orthorhombic P₄S₃ [Pnma] / r2SCAN+rVV10 / energy of formation -0.2 eV/atom; vs expt.: P4S3 (A): formation enthalpy -53.5 kcal/mol (298 K)
tetragonal Li₇Ag₃₂InF₄₀ [P4̄], (100) surface / r2SCAN / surface energy 0.5 J/m2
tetragonal CePt₈ [I4/mmm] / r2SCAN / bulk modulus 227 GPa
monoclinic WPt [P2/m] / PBEsol / energy of formation -0.2 eV/atom
Sc2Ge2O7 [Fd-3m] / HSE06 / calculated least direct gap 5.71 eV / calculated band gap with spin-orbit coupling 5.60 eV
2H-AuAlO₂ / r2SCAN / volume 11 Å³/atom
orthorhombic AgAlSeS [Pna2₁], Be(Al) / the study of a defect (r2SCAN+rVV10, against HSE06's band edges, with one trapped carrier's self-interaction removed) / defect's formation energy in mid-gap, under the growth that favours it 0.37 eV
orthorhombic Li₄NiSn₄O₁₂ [I2₁2₁2₁] / r2SCAN / net moment 0.0 μB/atom
trigonal KNaGa₂O(BO₃)₂ [P3̄1c] / r2SCAN / net moment 0.0 μB/atom
CaBe2N2 [I4/mcm] / r2SCAN / volume 11 Å³/atom
monoclinic BiZn₆IO₈F₈ [P2/m] / r2SCAN+rVV10 / net moment 0.0 μB/atom
orthorhombic Mg₂SiO₄ [Imma] / HSE06 / energy of formation -2.9 eV/atom; vs expt.: Mg2SiO4 (olivine, Pnma): formation enthalpy -508.2 kcal/mol (298 K)
orthorhombic NaAlTe₂ [Pna2₁] / r2SCAN+rVV10 / volume 32 Å³/atom
rhombohedral Zr₄Tl₂C₂N [R3̄m] / r2SCAN / density 9.11 g/cm³ / cohesive energy 6.16 eV/atom / states at Fermi level 0.299 per eV per atom
rhombohedral Pb₃Ir₄O₁₄ [R3̄m] / r2SCAN / volume 12 Å³/atom
monoclinic WSi₂ [C2/m] / r2SCAN / mean surface energy of the equilibrium shape 2.02 J/m² / share of the equilibrium shape on its main form of face 23 % / flatness of the equilibrium shape 1.13 / elongation of the equilibrium shape 1.03 / sphericity of the equilibrium shape 0.92 / formation energy of a 5 nm particle 0.032 eV per atom